{"compound": "the gas-phase dissociative ionization e⁻ + NbO2Cl → NbOCl⁺ + O + 2 e⁻", "method": "B2GP-PLYP-D3(BJ)//ωB97X-D3(BJ)", "remark": "not checked against measurements", "thermochemical threshold Eth(0 K) [eV]": 14.70}
{"compound": "amorphous InGaZnO4", "system": "Zn atom (bonded to 5 O at 1.94 to 2.33 Å), defect-free, quenched sample 1", "method": "DFT (r2SCAN)", "remark": "such values missed their lab check; a learned potential made the glass", "⁶⁷Zn NQCC (C_Q) [MHz]": -18.0, "EFG tensor asymmetry": 0.34}
{"compound": "elementary step SiN(C(CH3)(NCH3))(CH3)* → Si* + Me-amd* over Ru(10-15)", "system": "Me-amd: N,N'-dimethylacetamidinate", "method": "harmonic transition-state theory on rev-vdW-DF2", "remark": "this method missed its lab check on barriers", "log10 kf(200 °C) in s⁻¹": 8.2, "log10 kf(300 °C) in s⁻¹": 9.0, "log10 kf(400 °C) in s⁻¹": 9.5, "log10(k_rev/s⁻¹) at 300 °C, per site at unit coverages": 4.4}
{"compound": "[VO(OH)3](aq) + C2H5NO2(aq) = [VO2(C2H4NO2)(H2O)](aq) + H2O", "system": "ligand, in any protonation state: glycinate", "method": "ωB97M-V/SMD//B3LYP-D4 with 12 explicit outer waters", "remark": "not checked against measurements, and ωB97M-V/SMD's mean absolute error on binding constants is 1.8 log units", "logarithm of the equilibrium constant (log_10 K) at 25 °C": 1.9, "standard reaction free energy ΔG° at 25 °C [kJ/mol]": -11.1}
{"compound": "Pbcn HfO2 doped with V on 12.5% of cation sites, charge-compensated by vacancies on 3.12% of cation sites", "system": "0 GPa, Hf27V4O64 quasirandom supercell, single configuration", "method": "DFT (r2SCAN)", "remark": "not checked against measurements", "energy above the polar orthorhombic phase (Pca2_1) [meV per formula unit]": -18.0}
{"compound": "the gas-phase protolysis Rh(CH2CHCH2)3 + HI → Rh(CH2CHCH2)2I + CH3CHCH2", "method": "ωB97X-D3(BJ)", "length of the newly formed Rh–I bond in the first product [Å]": 2.64, "Rh–I Mayer bond order in the first product (new bond)": 0.83, "Hirshfeld stockholder charge on the first product's rhodium atom [e]": 0.30, "r_H–C (new bond in product 2) [Å]": 1.10, "MBO(H–C) for the new bond in the second product": 0.96}
{"compound": "Th3P4-type La3Te4", "system": "DFT-r2SCAN optimised crystal structure", "method": "r2SCAN + Boltzmann transport with a constant mean free path", "remark": "this method missed its lab check; without dispersion, so weakly bound layers or chains may lie too far apart", "initial slope dρ_H/dB of the ordinary Hall resistivity at 295 K (negative if electron-like) [×10⁻¹⁰ m³/C]": -13.4}
{"compound": "amorphous In-Ga-O with In:Ga = 3:1", "system": "O atom (bonded to 1 In and 2 Ga at 1.84 to 2.18 Å), quenched structure 3, no defects", "method": "DFT (r2SCAN)", "remark": "such values missed their lab check; a learned potential made the glass", "¹⁷O C_Q [MHz]": 3.83, "EFG tensor asymmetry": 0.71}
{"compound": "α-quartz SiO2", "space_group": "No. 154", "system": "F-As pair (FO–AsSi), charge -1, spin 1/2, about C1 symmetry, nucleus: O with 2 Si at 1.61 Å, 3.53 Å from the atom with the most spin", "method": "hybrid DFT (HSE06)", "remark": "this charge is never the stable one", "smallest-magnitude principal value of the ¹⁷O hyperfine tensor [MHz]": -3.66, "¹⁷O A-tensor eigenvalue of intermediate magnitude [MHz]": -3.70, "oxygen-17 hyperfine interaction tensor eigenvalue farthest from zero [MHz]": -7.21, "core contribution to the ¹⁷O Fermi contact term [MHz]": 0.73}
{"compound": "two-atom system of uncharged S and Co in free space", "system": "lowest state found, E(AB) − E(A) − E(B)", "method": "scalar-relativistic ωB97M-V", "remark": "not checked against measurements", "V(r = 0.5 Å) [eV]": 836.7, "V(r = 0.6 Å) [eV]": 483.4, "V(r = 0.7 Å) [eV]": 275.1, "V(r = 0.8 Å) [eV]": 154.3, "V(r = 0.9 Å) [eV]": 89.64, "V(r = 1 Å) [eV]": 54.37}
{"compound": "monoclinic HfO2", "system": "Fe in an interstitial position (Fe_i), net charge +1, spin state S = 3/2, defect symmetry ~Ci", "method": "PBEsol on HSE06 geometries", "total spin population on the Fe atoms [electrons]": 2.80, "total spin population on the Hf atoms [electrons]": -0.09, "total spin population on the O atoms [electrons]": 0.29}
{"compound": "amorphous oxide with a metal composition of In:Ga:Zn = 1:1:2", "system": "O atom (bonded to 1 In and 3 Zn at 1.94 to 2.20 Å), quenched structure 1, no defects", "method": "r2SCAN with semicore states", "remark": "such values missed their lab check; a learned potential made the glass; the sign means little, as η is near 1", "¹⁷O C_Q [MHz]": -1.66}
{"compound": "gaseous ZrCl(NH2)", "system": "name: amidochlorozirconium", "method": "r2SCAN-D4//ωB97X-D3(BJ)", "remark": "not checked against measurements; a ground state's spin is unsure", "first vertical ionization energy [eV]": 6.85, "adiabatic IE [eV]": 6.53, "vertical electron affinity [eV]": 0.68, "adiabatic electron affinity [eV]": 0.71}
{"compound": "the aqueous cleavage of the Si-Sn bond of Si(OH)3-SnH3 (a cluster model of SiGeSn) by HF", "system": "3 further explicit waters, etchant at 1 mol/L, associative path", "method": "ωB97M-V/C-PCM//B3LYP-D4", "remark": "this method missed its lab check", "Gibbs free energy barrier at 25 °C (largest rise from the reactants or any preceding minimum) [kJ/mol]": 61.2, "log10 of the per-bond transition state theory rate in s⁻¹ at 25 °C in 1 M etchant": 2.1}
{"compound": "aqueous conversion of [Ga(HO2)3(H2O)2] (trigonal bipyramidal, singlet, ligand bound by 3 O, protonated at O ×3) to [Ga(HO2)2(H2O2)(OH)(H2O)] (trigonal bipyramidal, singlet, ligand bound by 2 O and 1 OH, protonated at O ×3 and coordinated O)", "system": "balanced by liquid water; ligand, in any protonation state: peroxide", "method": "ωB97M-V/SMD//B3LYP-D4 with no outer waters", "remark": "not checked against measurements", "standard Gibbs free energy change at 25 °C [kJ/mol]": 4.1}
{"compound": "the aqueous conversion of [In(CHN4)(H2O)5]²⁺ (octahedral, singlet, ligand bound by 1 ring N) to [In(CHN4)(H2O)6]²⁺ (pentagonal bipyramidal, singlet, ligand bound by 1 ring N)", "system": "balanced by liquid water; ligand, in any protonation state: tetrazolate", "method": "PBE0-D3(BJ)/SMD//B3LYP-D4 with no outer waters", "remark": "not checked against measurements", "standard Gibbs free energy change at 25 °C [kJ/mol]": 16.1}